Simulation summary

[r²SCAN+rVV10] Nb2O8RbTa [P2/c]: K0 = 79 GPa